MoAsP [Cm]
functional: WC
remark: doubtful: it includes the strain energy of another functional's geometry
E_mix (ref. MoP₂ and MoAs₂, both C2/m): 23.64 meV atom⁻¹